According to r2SCAN+rVV10, the reaction Na-O + H2O → Na-OH + H-O of one molecule with one Na-O bond in Na2Si2O5 in the amorphous state (at one 2.2 Å bond picked as typical, with the attacked Na bonded to 6 O, and the leaving O to 1 Si and 3 Na at angles of 93°, 103° and 124° to the bond, before the molecule comes) (remark: a learned potential made the glass) has a Bader charge of the attacked Na of 0.87 e and a Bader charge of the leaving O of -1.62 e.